First-principles data

Within PET-MAD-S 1.6 (machine-learned potential), CdI2-type SiS2 (remark: doubtful: it includes the strain energy of another functional's geometry) is found to have a ΔE relative to P6322 of -156.1 meV atom⁻¹.